First-principles data

- O adsorbed on the Rh/Ru/Rh(111) sandwich structure: r2SCAN (our DFT code, free layers: 2, k points: 12, layers: 4) E_ad of O at 1/4 ML coverage -1.98 eV, energy of adsorption of additional oxygen from 1/4 up to 1/2 monolayer coverage -1.30 eV
- oxygen chemisorbed on a one-atom-thick nickel overlayer on the (111) face of copper at -4 percent strain: the mean of r2SCAN and BEEF-vdW E_ad of O at 1/4 ML coverage -2.41 eV, change in work function at a coverage of 1/4 monolayer 0.74 eV, surface–subsurface layer swap energy with adsorbed O 0.32 eV/atom
- oxygen on a monolayer of Ir on Ir on Rh(111) at -3.7% strain: r2SCAN (VASP, free layers: 2, k points: 12, layers: 4) E_ad of O at 1/4 ML coverage -1.47 eV
- oxygen on Ag(111) at -4% strain: the mean of r2SCAN and BEEF-vdW E_ad of O at 1/4 ML coverage -0.16 eV, energy of adsorption of additional oxygen from 1/4 up to 1/2 monolayer coverage 0.83 eV, E_ads(O) from 1/2 to 1 ML 1.76 eV, change in work function at a coverage of 1/4 monolayer 1.65 eV, perpendicular O–substrate stretch at θ = 1/4 ML 398 cm⁻¹, surface–subsurface layer swap energy with adsorbed O 0.00 eV/atom
- oxygen on Ir(111) at +2% strain: HSE06 (our DFT code) E_ad of O at 1/4 ML coverage -1.33 eV, change in work function at a coverage of 1/4 monolayer 0.42 eV
- O-covered Al(111) under a strain of -2%: the mean of r2SCAN and BEEF-vdW E_ad of O at 1/4 ML coverage -4.39 eV, energy of adsorption of additional oxygen from 1/4 up to 1/2 monolayer coverage -4.59 eV, change in work function at a coverage of 1/4 monolayer -0.10 eV, perpendicular O–substrate stretch at θ = 1/4 ML 403 cm⁻¹, surface–subsurface layer swap energy with adsorbed O 0.00 eV/atom
- oxygen on a monolayer of Pd on Pt(111): BEEF-vdW (VASP, free layers: 2, k points: 12, layers: 4) E_ad of O at 1/4 ML coverage -1.06 eV, energy of adsorption of additional oxygen from 1/4 up to 1/2 monolayer coverage -0.5 eV, E_ads(O) from 1/2 to 1 ML 0.68 eV
- oxygen on a monolayer of Ta on Nb(110): BEEF-vdW (VASP, free layers: 2, k points: 12, layers: 4) E_ad of O at 1/4 ML coverage -4.82 eV, energy of adsorption of additional oxygen from 1/4 up to 1/2 monolayer coverage -4.57 eV, E_ads(O) from 1/2 to 1 ML -3.80 eV
- oxygen chemisorbed on a one-atom-thick iridium overlayer on the (111) face of copper at +3.6 percent strain: BEEF-vdW (VASP, free layers: 2, k points: 12, layers: 4, spin orbit: False) E_ad of O at 1/4 ML coverage -1.69 eV, perpendicular O–substrate stretch at θ = 1/4 ML 537 cm⁻¹
- oxygen chemisorbed on a one-atom-thick nickel overlayer on the (0001) face of cobalt at +1.5 percent strain: the mean of r2SCAN and BEEF-vdW E_ad of O at 1/4 ML coverage -2.20 eV, change in work function at a coverage of 1/4 monolayer 1 eV, surface–subsurface layer swap energy with adsorbed O -0.11 eV/atom
- O/V/Mo/V(110) at -3% strain: the mean of r2SCAN and BEEF-vdW (remark: a layer is far from its own lattice) E_ad of O at 1/4 ML coverage -5.15 eV, energy of adsorption of additional oxygen from 1/4 up to 1/2 monolayer coverage -4.27 eV, surface–subsurface layer swap energy with adsorbed O 0.56 eV/atom
- O on the Ir(111)-supported Mo monolayer with an interlayer of Rh (slab strained by +0.8%): HSE06 (our DFT code, free layers: 3, k points: 12, layers: 7) E_ad of O at 1/4 ML coverage -4.41 eV, change in work function at a coverage of 1/4 monolayer -0.37 eV